DFT results

bcc In(110), 10.5 Å thick film
functional: PBEsol
surface formation energy: 0.4 J/m2
observed: In (I4/mmm): mean surface energy = 0.674 J/m² (high temperature, near melting point)

Ti2VN3 (I4/mmm)
functional: r2SCAN+rVV10
remark: doubtful: it includes the strain energy of another functional's geometry
E_f: -1.8 eV per atom